DFT results

Task: estimate the r²SCAN+rVV10 result for a neutral V_Pd center (site 6 of 7) in intermetallic Pt2Pd13 (P-1) (30 atoms/cell).
Answer: electronic density of states near the Fermi level (within about 0.4 eV) 1.592 states/eV per atom

Q: What does PBEsol give for a neutral Pd vacancy (site 1 of 3) in Pd3NiSe6 (R3) (30-atom cell)?
A: The electronic density of states near the Fermi level (within about 0.4 eV) is 0.550 states/eV per atom.